Computed values

hexagonal Ge5Sn (space group P63mc, No. 186), Bi_Ge (site 4 of 5), 1 of 40 replaced by r²SCAN+rVV10 (remark: doubtful) => net spin moment of the cell 0.000 μB, largest spin moment on one atom 0.000 μB